Calculated properties

Q: What does PET-OMAD-S (machine-learned potential) give for AlZnSc2 (P4/mmm) (+2% biaxial strain in the (110) plane)?
A: The lowest Γ-point phonon frequency excluding acoustic modes (imaginary reported as negative) is 150.6 1/cm.